Crystal & System & Method & Remark & Solute segregation energy to the energetically preferred site from a substitutional site in bulk TiSi$_{2}$ (negative if bound) [eV] \\
\hline
substitutional As on Si sites at the (101) twin boundary of C54-TiSi$_{2}$ & 1 solute atom per 0.80 nm², axes chosen with a < b < c & GGA-PBEsol & not checked against measurements & 0.17 \\